Task: estimate the PW91 result for In$_4$S$_3$Se$_3$ in #10 (+3% isotropic strain within the (001) plane) (remark: doubtful: the gap is so narrow that the bands may be crossed or inverted).
Answer: calculated bandgap energy 0.1 eV

Q: What does MACE-MPA-0 (machine-learned potential) give for In$_2$ScGa$_2$AlN$_6$ in #8 (uniaxially strained by -0.5% along [001])?
A: The strain energy is 0.163 meV per atom and the uniaxial stress (+ tensile, − compressive) is -0.785 GPa.

Q: What does r²SCAN give for TiPtAl$_2$ in #225 (constrained to the TiNiAl$_2$ lattice)?
A: The elastic stiffness coefficient c$_{12}$ is 163.8 GPa, the elastic stiffness coefficient c$_{44}$ is 121.3 GPa, the maximum spin magnetic moment on a single atom is 1.426 μB, the Poisson's ratio from the Hill-averaged bulk and shear moduli is 0.304, the longitudinal wave speed c$_L$ in a polycrystal is 6.094 km s⁻¹ and the polycrystalline shear wave velocity is 3.235 km s⁻¹.

Task: estimate the SevenNet-0 (machine-learned potential) result for BaTiCO in #156 (remark: doubtful: it relaxed to a cell whose proportions differ from the given one's by over 8%).
Answer: softest optical mode frequency at q = 0 (negative if unstable) 108.1 cm-1